Calculated properties

Formula  Space group  System  Functional  Remark  Result
Sc3SbTe2  R-3m  -  PBEsol  -  bulk modulus 71 GPa
orthorhombic RbAu3Ga2  Pnma  (011) slab  r²SCAN  -  surface energy 0.59 J/m2
orthorhombic V11Ge8  Pnma  (100) slab  PET-MAD, on structures that it relaxed and DFT didn't  on (100), next to V  barrier to splitting adsorbed H2S by a learned potential, which relaxed the structures 0.07 eV; transition-state energy for splitting H2S by a learned potential, which relaxed the structures -1.08 eV; energy of H2S's fragments side by side by a learned potential, which relaxed the structures -2.52 eV
hexagonal Ti2NbAlB8  P6/mmm  (0001) slab  r²SCAN  -  work function 4.78 eV
monoclinic Mg2NiGe2  C2/m  (001) slab, without spin polarization  r²SCAN  -  work function 4.27 eV
monoclinic InAl2As3  Cc  cobalt-for-indium substitution  the study of a defect (r²SCAN+rVV10, against HSE06's band edges)  -  defect's formation energy in mid-gap, under the growth that favours it 1.25 eV; defect's formation energy in mid-gap on its cheapest site, under the growth that favours it 1.25 eV
rhombohedral InSbO3  R-3  -  vdW-DF-cx  -  formation energy -1.27 eV/atom
trigonal In36RhTe17Se18  P3m1  -  r²SCAN+rVV10  -  volume 31.7 Å³/atom
hexagonal Sr2Ga3Al  P-6m2  -  r²SCAN  -  formation energy -0.53 eV/atom
Ge3TeSe2  Cmc21  (001) surface  r²SCAN+rVV10  -  surface energy 0.14 J/m2
rhombohedral Sc4HfN4  R-3m  -  r²SCAN  -  net magnetic moment 0.00 μB/atom
hexagonal DyPdTl  P-62m  hydrogen interstitial  r²SCAN  4f moments left out  binding energy of one added H atom 0.39 eV; volume that one added H atom takes up 3.3 Å³; change of the cell's net moment with one H atom added 0.00 μB
Ba3NiIr2O9  P63/mmc  (10-10) surface  r²SCAN  -  adsorption energy of H by r2SCAN -1.308 eV; adsorption energy of CO by r2SCAN -1.07 eV; adsorption energy of H less that of CO by r2SCAN -0.24 eV
cubic Cu4HfTe4  P-43m  -  r²SCAN+rVV10  -  formation energy -0.31 eV/atom
L10 NiCu  -  -  r²SCAN  -  bulk modulus 193 GPa
tetragonal Pr5Si3  I4/mcm  -  r²SCAN  -  bulk modulus 59 GPa